First-principles data

[DFT-r2SCAN] NaBaFeH6 (F-43m): d_NN(Fe–H) = 1.59 Å, d_NN(Ba–H) = 2.72 Å, d_NN(Na–H) = 2.72 Å
[DFT-r2SCAN] La6Rh3Ag (P21/m, #11): lanthanum 5d density of states at the Fermi energy per eV per lanthanum atom = 0.67, lanthanum 4f density of states at the Fermi energy per eV per lanthanum atom = 0.061, rhodium 4d density of states at the Fermi energy per eV per rhodium atom = 0.10, silver 4d density of states at the Fermi energy per eV per silver atom = 0.027